* amorphous In-Ga oxide (In:Ga = 2:1), In atom (with a share of the trapped electrons; neighbours O at 2.15, 2.21, 2.34 and 2.45 Å; nearest metal Ga at 3.07 Å; 3.48 Å from the defect) at an O vacancy holding one H (charge -1; as H on metal; the missing O was bonded to 2 In and 1 Ga; nearest metals Ga at 1.8 Å, In at 2.0 Å, In at 2.4 Å, In at 3.4 Å and In at 3.5 Å): r2SCAN ΔSCF (remark: not checked against measurements; a learned potential made the glass; it may ionize in a larger cell; metals trap two of the electrons, and in HSE06 such forms are almost never as stable as charge +1; includes a lasting rearrangement of the glass; without the cell's charged background, about 0.2 eV higher per unit of positive charge) In 3d binding energy relative to the average for indium in the defect-free film -0.67 eV
* amorphous InGaZnO_x (In/Ga/Zn molar ratio 1/2/1), In atom (with a share of the trapped electrons; neighbours O at 2.06, 2.14, 2.26 and 2.35 Å; nearest metal Ga at 2.60 Å; 3.8 Å from the defect) at interstitial H (charge -1; as a hydroxyl; nearest metals Zn at 2.3 Å, Zn at 2.4 Å, Zn at 2.6 Å, Ga at 2.8 Å and Ga at 3.5 Å): r2SCAN ΔSCF (remark: not checked against measurements; a learned potential made the glass; metals trap two of the electrons, and in HSE06 such forms are almost never as stable as charge +1; includes a lasting rearrangement of the glass; without the cell's charged background, about 0.2 eV higher per unit of positive charge) In 3d binding energy relative to the average for indium in the defect-free film -0.24 eV
* amorphous InGaZnO_x (In/Ga/Zn molar ratio 3/2/1), In atom (neighbours O at 2.05, 2.10, 2.15, 2.17, 2.18 and 2.47 Å; nearest metal Ga at 3.20 Å; 3.32 Å from the defect) at interstitial H (charge +1; as a hydroxyl; nearest metals Ga at 2.4 Å, In at 2.6 Å, Ga at 2.7 Å, Ga at 2.7 Å and In at 3.2 Å): LAK ΔSCF on r2SCAN geometries (remark: not checked against measurements; a learned potential made the glass; without the cell's charged background, about 0.2 eV higher per unit of positive charge) In 3d binding energy relative to the average for indium in the defect-free film -0.27 eV
* amorphous In-Ga-Zn oxide (In:Ga:Zn = 2:1:3), In atom (with a share of the trapped electrons; neighbours O at 2.07, 2.21, 2.34 and 2.47 Å; nearest metal In at 2.72 Å; 2.84 Å from the defect) at interstitial H (charge -1; as a hydroxyl; nearest metals Ga at 2.3 Å, Zn at 2.6 Å, Ga at 2.6 Å, In at 2.8 Å and In at 2.8 Å): LAK ΔSCF on r2SCAN geometries (remark: not checked against measurements; a learned potential made the glass; metals trap two of the electrons, and in HSE06 such forms are almost never as stable as charge +1; includes a lasting rearrangement of the glass; without the cell's charged background, about 0.2 eV higher per unit of positive charge) In 3d binding energy relative to the average for indium in the defect-free film -0.18 eV